Simulation summary

| Compound | Space group | Case | experimental value | Theory | Remark | Result |
|---|---|---|---|---|---|---|
| Si2N2O | Cmc21, #36 | -1.5% [001] uniaxial strain | unstrained Si2N2O (sinoite, Cmc21): refractive index = 1.855 (at 589 nm, greatest principal value) | HSE06+BSE | - | exciton binding energy (lowest direct state) 0.518 eV; BSE refractive index at 589 nm 1.870 |
| CoGaAl2 | Cmcm, #63 | - | - | DFT (PBEsol) | - | bulk modulus B_0 117 GPa |
| HgGaAlSe4 | I-4, #82 | - | - | DFT (r2SCAN) | - | one-third of the trace of the high-frequency dielectric tensor 6.842; static refractive index n(0) averaged over directions 2.616 |
| SrPdH6 | R-3m, #166 | -1.5% [0001] uniaxial strain | - | hybrid DFT (HSE06) | - | theoretical energy band gap 2.7 eV |
| Rb4HgSb2 | R-3m, #166 | - | - | DFT (r2SCAN) | - | ΔE_f -0.6 eV atom⁻¹ |
| ordered HgSi0.5Ge0.5Se | Pc, #7 | - | - | vdW-DF2 | doubtful: it relaxed to a cell whose proportions differ from the given one's by over 8% | volume 33 Å^3/atom |
| Ti3MoRu2 | Cmmm, #65 | - | - | r2SCAN+SOC | - | ΔE_f -0.6 eV atom⁻¹ |
| GaZn2SbSO5 | P1, #1 | - | - | DFT-LDA | - | theoretical lowest direct bandgap 0.501 eV |
| PdGa2 | Fm-3m, #225 | - | - | DFT-LDA | - | DOS within ~0.2 eV of E_F 0.361 states/eV per atom; mean carrier speed at the Fermi energy 11.20 10⁵ m/s; G_VRH 21.71 GPa; E_VRH 61.51 GPa; elastic constant C11 142.9 GPa; elastic constant C12 112.5 GPa |
| Cs2TiF6 | Fm-3m, #225 | - | - | hybrid DFT (HSE06) | - | ΔE_f -3.4 eV atom⁻¹ |
| ikunolite (Bi4S3) | - | - | - | PET-OMAD-S (machine-learned potential) | - | bulk modulus B_0 40 GPa |
| GeSe2 | Pa-3, #205 | in the PbSe2 lattice | - | hybrid DFT (HSE06) | without LO-TO splitting | highest-frequency Γ mode without LO–TO splitting 261 cm⁻¹ |
| ordered Cd0.75Hg0.25Se0.5S0.25Te0.25 | Cm, #8 | - | - | HSE03 | - | shear sound speed (polycrystalline) 1.628 km/s; Debye temperature (elastic) 175.9 K |
| NbNi3 | Pmmn | +1.6% biaxial strain in the (010) plane | - | DFT (r2SCAN) | - | lowest optical phonon frequency at Γ (imaginary shown as negative) 133.0 cm⁻¹ |
| RbBaSb | P63/mmc | - | - | AM05 | - | volume 40 Å^3/atom |
| CaAl2Se4 | I-4 | - | - | DFT (PBEsol) | - | bulk modulus B_0 29 GPa |